Simulation summary

With r2SCAN meta-GGA, we obtain for Hf3 Te2 (I4/mmm) a ρ(300 K) of 61.0 μΩ-cm.

Calculations on mobile holes (h⁺) in silver tetrathioarsenate (Ag₃AsS₄) (P4̄3n) with HSE06 with spin–orbit coupling yield a S (900 K, doping 1e+18 cm⁻³) of 764 uV/K, a S (900 K, doping 1e+19 cm⁻³) of 567 uV/K, a S (900 K, doping 1e+20 cm⁻³) of 369 uV/K and a S (900 K, doping 1e+21 cm⁻³) of 173 uV/K.

Calculations on holes in Cu2ZrTe2Se (C2/m) with HSE06 with spin–orbit coupling yield a S (300 K, doping 1e+18 cm⁻³) of 390 uV/K, a S (300 K, doping 1e+19 cm⁻³) of 201 uV/K, a S (300 K, doping 1e+20 cm⁻³) of 70 uV/K and a S (300 K, doping 1e+21 cm⁻³) of 27 uV/K.

Calculations on Ba1 In2 Se4 (I422) (temp. 300 K) with r²SCAN+rVV10 yield an intragranular κ_lat along the a axis (grain size 100 nm) of 0.88 W/(m·K), a lattice thermal conductivity along the b axis within a single 100 nm grain of 0.88 W/(m·K) and a c-axis κ_ph within one 100 nm crystallite of 2.6 W/(m·K).

With r²SCAN and r²SCAN+rVV10, we obtain for Mo1 S4 Se2 W2 (P3m1) a static relative permittivity of 11.0.

Calculations on Ba5 Bi2 O2 (P4/mmm) with r²SCAN and r²SCAN+rVV10 yield a maximum polar LO phonon wavenumber of 302 cm⁻¹.

With HSE06 hybrid DFT, we obtain for Lu3TaO7 (C2221) an electronic contribution to the dielectric constant of 4.01, a n of 2.00, a Δn of 0.047, a reflectivity below the band gap of 0.111 and an electronic polarisability of 16.8 Å³ per formula unit.

With r2SCAN meta-GGA, we obtain for Na2 O1 S2 Ti1 (P2₁/c) a mean LO phonon frequency ω_LO of 44 meV.

Calculations on Al2 Sb2 Sr1 (R3̄m) with HSE06 with spin–orbit coupling yield an electrical conductivity per relaxation time σ/τ of the undoped material at 300 K of 0.0076 ×10¹⁸ per Ω m s, an electrical conductivity per relaxation time σ/τ of the undoped material at 600 K of 0.32 ×10¹⁸ per Ω m s and an electrical conductivity per relaxation time σ/τ of the undoped material at 900 K of 1.4 ×10¹⁸ per Ω m s.

Calculations on P1 Ru1 S1 (P2₁/c) (temp. 600 K) with r2SCAN meta-GGA yield a lattice thermal conductivity (k_L) of 18 W/(m·K), an isotopically pure κ_ph of 19 W/(m·K), a κ_ph with boundary scattering for 100 nm grains of 12 W/(m·K), a lattice component of thermal diffusivity of 7.0 mm²/s, a C_V/V of 2.62 MJ/(m³ K) and a heat-capacity-weighted anharmonic linewidth (% of frequency) of 0.56.

With r2SCAN meta-GGA, we obtain for n = 3 Ruddlesden-Popper Ca₄Ti₃O₁₀ (temp. 300 K) a lattice thermal conductivity (k_L) of 2.6 W/(m·K), an isotopically pure κ_ph of 2.6 W/(m·K), a κ_ph with boundary scattering for 100 nm grains of 2.4 W/(m·K), a lattice component of thermal diffusivity of 0.92 mm²/s, a C_V/V of 2.79 MJ/(m³ K) and a heat-capacity-weighted anharmonic linewidth (% of frequency) of 4.7.

Calculations on ordered CdSn₀.₅Ge₀.₅As₂ (I4̄) (temp. 300 K) with r²SCAN+rVV10 yield an intragranular κ_lat along the a axis (grain size 100 nm) of 2.8 W/(m·K), a lattice thermal conductivity along the b axis within a single 100 nm grain of 2.8 W/(m·K) and a c-axis κ_ph within one 100 nm crystallite of 2.5 W/(m·K).